Simulation summary

With PBEsol+SOC, we obtain for Mn2MoPt (P4/mmm, #123) (fixed CrMn2Pt cell) a DOS near EF (about ±0.2 eV) of 0.793 states/eV per atom, a largest atomic spin magnetic moment of 1.009 Bohr magnetons and a largest magnitude of the atomic orbital moment μL of 0.009 Bohr magnetons.

With WC, we obtain for AuCdNi2 (P4/mmm, #123) (uniaxial [100] strain of +1%, laterally clamped) a DOS near EF (about ±0.2 eV) of 1.028 states/eV per atom and a mean Fermi speed of 2.777 10⁵ m/s.

Calculations on AlCoF6 (R-3, #148) with DFT (LDA) yield a DOS near EF (about ±0.2 eV) of 0.888 states/eV per atom, a spin polarization near EF of -100 % and a largest atomic spin magnetic moment of 3.099 Bohr magnetons.

Calculations on ScV2N3 (Immm) with DFT (LDA) yield a DOS near EF (about ±0.2 eV) of 0.624 states/eV per atom.

Calculations on AgAuNi2 (Fm-3m, #225) (fixed Ni2AuSn cell) with LAK yield a DOS near EF (about ±0.2 eV) of 1.237 states/eV per atom, a mean Fermi speed of 2.465 10⁵ m/s, a spin polarization near EF of -75.43 % and a largest atomic spin magnetic moment of 0.680 Bohr magnetons.

Calculations on C5Si3W2 (R3m, #160) with DFT (PBEsol) yield a DOS near EF (about ±0.2 eV) of 0.275 states/eV per atom, an isotropic shear modulus μ (Hill approximation) of 106.0 GPa, a polycrystalline Young's modulus (Hill) of 276.9 GPa, a second-order elastic constant C11 of 417.2 GPa, a second-order elastic constant C12 of 138.4 GPa and a second-order elastic constant C13 of 133.0 GPa.

With MN15-L, we obtain for Ba2CrO4 (I4/mmm, #139) a DOS near EF (about ±0.2 eV) of 0.486 states/eV per atom, a spin polarization near EF of 100 % and a largest atomic spin magnetic moment of 2.379 Bohr magnetons.

Calculations on C3SiTaTi (P3m1, #156) with DFT (LDA) yield a DOS near EF (about ±0.2 eV) of 0.497 states/eV per atom.

Calculations on MoRu2Ni (P-6m2) with HSEsol yield a DOS near EF (about ±0.2 eV) of 0.899 states/eV per atom, a mean Fermi speed of 3.942 10⁵ m/s, an isotropic shear modulus μ (Hill approximation) of 122.6 GPa, a polycrystalline Young's modulus (Hill) of 324.1 GPa, a second-order elastic constant C11 of 465.9 GPa and a second-order elastic constant C12 of 218.6 GPa.

With DFT (LDA), we obtain for 1T-NbTe2 (P-3m1) (-1.5% uniaxial strain along [1-100], other dimensions held) a DOS near EF (about ±0.2 eV) of 0.682 states/eV per atom and a mean Fermi speed of 4.339 10⁵ m/s.

With DFT (PBEsol), we obtain for Mo5Nb (Cmmm, #65) a DOS near EF (about ±0.2 eV) of 0.541 states/eV per atom, an isotropic shear modulus μ (Hill approximation) of 114.6 GPa, a polycrystalline Young's modulus (Hill) of 300.2 GPa, a polycrystalline Poisson's ratio ν (Hill average) of 0.310, an isotropic aggregate VP of 6.406 km s⁻¹ and a polycrystalline shear wave velocity of 3.364 km s⁻¹.

With DFT (PBEsol), we obtain for TiIrRuAl6 (P4mm) a DOS near EF (about ±0.2 eV) of 0.515 states/eV per atom, an isotropic shear modulus μ (Hill approximation) of 54.65 GPa, a polycrystalline Young's modulus (Hill) of 142.2 GPa, a second-order elastic constant C11 of 231.6 GPa, a second-order elastic constant C12 of 3.22 GPa and a second-order elastic constant C13 of 97.50 GPa.